With r2SCAN+rVV10 shifted to the HSE06 gap, we obtain for C8H10N4O5 (P-1) a refractive index at 589 nm in a direction 42° from the b axis of 1.56, a RI at 589 nm (vibration direction 33° from a) of 1.77 and a n (λ = 589 nm, E nearly ⊥ ab) of 1.89.
Calculations on BaMgAgGe₂ (I4̄m2) with r²SCAN (remark: metallic, and in good metals electrons carry most of the heat) yield an electronic thermal conductivity κ_e at room temperature estimated using the Wiedemann-Franz law of 40 W/(m K), a bulk/shear modulus ratio of 1.41, a longitudinal sound velocity v_L of 4.31 km s⁻¹, a shear wave velocity of 2.60 km s⁻¹, an average sound velocity of 2.87 km s⁻¹, a θ_D of 298 K and a glass limit of κ_lat of 0.64 W/(m K).
Calculations on Pd₃AgHg₂ (Cmmm) with r²SCAN yield a product of resistivity and electron mean free path along the least favourable axis of 17.2 ×10⁻¹⁶ Ω m².
Calculations on UP₂O₇ (P1) with r2SCAN+U yield an E_hull of 12 meV per atom and a density ρ of 4.09 g/cc.
With r²SCAN, we obtain for Ra2CdRuO6 (Fm-3m) a Drude plasma frequency of 0.91 eV, a root-mean-square Fermi velocity of 1.09 ×10⁵ m/s and a product of resistivity and mean free path of 68.4 ×10⁻¹⁶ Ω m².
Calculations on La6C2NSe3 (C2/m) with r²SCAN yield a density of electronic states at ε_F of 0.23 per eV per atom.
Calculations on AuInI4 (I-4) with r2SCAN+rVV10 yield a number of electrons in occupied 5d states per Au atom of 9.8, a mean energy of the filled gold 5d states measured from the valence band edge of -2.44 eV, a number of electrons in occupied 5s states per In atom of 1.1, a mean energy of the filled indium 5s states measured from the valence band edge of -6.33 eV, a number of electrons in occupied 5p states per In atom of 1.6 and a number of electrons in occupied 5p states per I atom of 5.2.
Calculations on RuIrO4 (Cmmm) with r²SCAN yield a logarithmic volume derivative of the magnetic moment of 3.80 and a B of 279 GPa.
With r2SCAN+rVV10, we obtain for Zn2Sn2Sb3As (C2) a mean Bader charge on zinc atoms of 0.39 e, a mean Bader charge on tin atoms of 0.47 e, a mean Bader charge on antimony atoms of -0.35 e and a mean Bader charge on arsenic atoms of -0.67 e.
Calculations on K₇NbP₄ (Pmn2₁) with r2SCAN+rVV10 yield a heat of formation of -0.59 eV/atom.
With r²SCAN, we obtain for Sc2Rh4GaAl (P4/mmm) a volume-specific absorption cross-section σ_abs/V of a small sphere in H₂O (400–700 nm) of 16 μm²/μm³ and a volume-specific absorption cross-section σ_abs/V of a small sphere in H₂O (700–1350 nm) of 4.9 μm²/μm³.
With r²SCAN, we obtain for Cu₂CdGeSeS₃ (Cm) a heat of formation of -0.49 eV/atom.
Calculations on Ba₈RhAu₂Ga (Cmmm) with r²SCAN yield an average atomic basin volume of barium from Bader analysis of 44.2 Å³, an average atomic basin volume of rhodium from Bader analysis of 46.8 Å³, an average atomic basin volume of gold from Bader analysis of 55.0 Å³ and an average atomic basin volume of gallium from Bader analysis of 66.0 Å³.
Calculations on CaZn₂Si₂ (P4/nmm) with r²SCAN yield a calcium 3d density of states at the Fermi energy per eV per calcium atom of 0.12, a zinc 3d density of states at the Fermi energy per eV per zinc atom of 0.011 and a silicon 3p density of states at the Fermi energy per eV per silicon atom of 0.25.
Calculations on MgHfCoNi (F4̄3m) with r²SCAN yield an intensity reflection coefficient at 450 nm of 41 %, an intensity reflection coefficient at 550 nm of 52 %, an intensity reflection coefficient at 633 nm of 54 % and an intensity reflection coefficient at 650 nm of 55 %.
With r2SCAN+U+rVV10, we obtain for RbCuCoBr₅ (C2/c) a NN Co–Br separation of 2.40 Å, a NN Cu–Br separation of 2.41 Å and a NN Rb–Br separation of 3.40 Å.